Crystal; Case; Method; Remark; Result
the gas-phase ligand exchange Ir(EtCp)(CO)2 + AlH3 → IrH(CO)2 + AlH2(EtCp); -; ωB97M-V//ωB97X-D3(BJ); "not checked against measurements; one step's saddle wasn't found in DFT"; relative enthalpy ΔH of the singlet TS in step 1 of 2 at 298 K (separated reactants as zero) 29.9 kJ/mol
gas-phase ligand exchange Rh(EtCp)(chd) + Al(CH3)3 → Rh(CH3)(chd) + Al(EtCp)(CH3)2; chd: 1,3-cyclohexadiene; r2SCAN-D4//ωB97X-D3(BJ); not checked against measurements; relative enthalpy ΔH of the singlet TS in step 1 of 2 at 298 K (separated reactants as zero) 44.6 kJ/mol
gas-phase ligand exchange Rh(C2H4)2(acac) + AlCl3 → Rh(C2H4)2Cl + Al(acac)Cl2; acac: acetylacetonate; PBE0-D3(BJ)//ωB97X-D3(BJ); not checked against measurements; relative enthalpy ΔH of the singlet TS in step 2 of 2 at 298 K (separated reactants as zero) -138.4 kJ/mol
oxidative addition Ru(CH2CHCHCH2)(CO)2(g) + CH4(g) → RuH(CH2CHCHCH2)(CH3)(CO)2(g); -; r2SCAN-D4//ωB97X-D3(BJ); the same calculation in ωB97M-V missed its lab check on activation energies; relative enthalpy ΔH of the singlet TS in step 1 of 2 at 298 K (separated reactants as zero) 43.1 kJ/mol
H2S oxidative addition at the (acac)Rh fragment to form (acac)RhH(SH) in the gas phase; acac: acetylacetonate; PBE0-D3(BJ)//ωB97X-D3(BJ); "the same calculation in ωB97M-V missed its lab check on activation energies; a ground state's spin is unsure; part of the path wasn't followed, so the barrier may be higher"; enthalpy of activation at 298 K from the separated reactants, triplet pathway -85.9 kJ/mol
vapor-phase ligand metathesis of MoBr4 with BCl3 giving MoBr3Cl and BBrCl2; -; r2SCAN-D4//ωB97X-D3(BJ); "not checked against measurements; one step's saddle wasn't found in DFT"; enthalpy of the transition state at 298 K relative to the separated reactants for step 2 of 2 on the triplet pathway 25.3 kJ/mol